Simulation summary

Formula, Space group, Case, Functional, Remark, Result
cubic Pd₃Bi₂S₂, I2₁3, "substitutional W on the Bi site, substitution level 1/8", HSE, -, density of states within about 0.4 eV of the Fermi level 0.357 states/eV per atom
orthorhombic HfTi₂GeO₈, Pmm2, "substitutional Sb on the Ge site, substitution level 1/4", HSE, doubtful: it includes the strain energy of another functional's geometry, substitution energy 1.88 eV
rhombohedral Zr₂TiVC₄(112̄0) surface, R3m, t_film = 6.3 Å, HSE, -, work function 3.04 eV
monoclinic Au₇AgIn₂Sb₂, C2/m, "substitutional Bi on the Sb site, substitution level 1/4", PET-OMat-S (machine-learned potential), -, substitution energy 0.11 eV
monoclinic Ir₃Zn₇(110) surface, C2/m, t_film = 14.7 Å, r²SCAN, -, density of states within about 0.2 eV of the Fermi level 0.299 states/eV per atom
hexagonal WNi₃(0001) surface, P6₃/mmc, t_film = 8.4 Å, vdW-DF-cx, -, work function 4.90 eV
tetragonal Pt₂Ag₃(001) surface, I4/mmm, t_film = 10.3 Å, HSE, -, calculated band gap 0.00 eV
tetragonal Sr₃ScIn₁₂, P4/mmm, "neutral In on the Sr site (site 1 of 2), 32-atom simulation cell", r²SCAN, -, mean outward shift of the defect site's first shell of neighbours -0.060 Å; largest shift of a host atom 0.126 Å
rhombohedral ordered Mg₀.₂₅Hg₀.₇₅Se₀.₂₅Te₀.₇₅(112̄0) surface, R3m, t_film = 4.5 Å, WC, doubtful: it includes the strain energy of another functional's geometry, surface energy 0.23 J/m2
Ni3B, Cmcm, "Co substituting for Ni (14-fold site), 1 in 18", GGA-PBEsol, -, substitution energy 0.30 eV
monoclinic Ca₃Mg₂Ag, C2/m, "neutral Ag on the Mg site (next to 4 Ag, 8 Ca and 2 Mg), 36-atom supercell, elemental reference states", SevenNet-0 (machine-learned potential), -, formation energy -0.66 eV
tetragonal TaNb₆, I4/mmm, -, GGA-PBEsol, -, elastic constant C33 271.6 GPa; elastic constant C44 20.43 GPa; Poisson's ratio (Hill average) 0.413; longitudinal speed of sound in a polycrystal 4.813 km/s; transverse speed of sound in a polycrystal 1.854 km/s; elastic Debye temperature 241.0 K